Calculated properties

crystal	space group	system	method	remark	result
CdMg$_{2}$S$_{3}$	Fdd2	-	r2SCAN meta-GGA	-	square root of the 1D mean-square displacement of Mg at 0 K 6.0 pm; square root of the 1D mean-square displacement of Mg at 300 K 11.4 pm; square root of the 1D mean-square displacement of S at 0 K 5.4 pm; square root of the 1D mean-square displacement of S at 300 K 10.8 pm; square root of the 1D mean-square displacement of Cd at 0 K 4.6 pm; square root of the 1D mean-square displacement of Cd at 300 K 12.4 pm
In$_{2}$Ca$_{2}$S$_{5}$	P-3m1	-	r²SCAN + spin-orbit coupling	The undoped crystal's own electrons and holes change the coefficient by 10 μV/K or more up to 10¹⁸ per cm³ at 900 K, and the second set's often at heavier doping and lower temperature too. Those values hang on the gap, and on giving electrons and holes the same relaxation time. r2SCAN usually makes a gap too narrow. HSE06 gives these bands a gap of 1.64 eV	relaxation-time-normalized electrical conductivity of the undoped crystal at 600 K 9.6e-05 ×10¹⁸ per Ω m s; relaxation-time-normalized electrical conductivity of the undoped crystal at 900 K 0.0060 ×10¹⁸ per Ω m s
Nb$_{2}$TiO$_{7}$	Cm	mobile electrons	r²SCAN + spin-orbit coupling	-	absolute Seebeck coefficient S(T = 300 K) at doping level N = 1e+18 cm⁻³ -504 μV K⁻¹; absolute Seebeck coefficient S(T = 300 K) at doping level N = 1e+19 cm⁻³ -309 μV K⁻¹; absolute Seebeck coefficient S(T = 300 K) at doping level N = 1e+20 cm⁻³ -133 μV K⁻¹; absolute Seebeck coefficient S(T = 300 K) at doping level N = 1e+21 cm⁻³ -12 μV K⁻¹
MoWO$_{6}$	Amm2	holes	HSE06 + spin-orbit coupling	-	absolute Seebeck coefficient S(T = 900 K) at doping level N = 1e+18 cm⁻³ 819 μV K⁻¹; absolute Seebeck coefficient S(T = 900 K) at doping level N = 1e+19 cm⁻³ 621 μV K⁻¹; absolute Seebeck coefficient S(T = 900 K) at doping level N = 1e+20 cm⁻³ 422 μV K⁻¹; absolute Seebeck coefficient S(T = 900 K) at doping level N = 1e+21 cm⁻³ 225 μV K⁻¹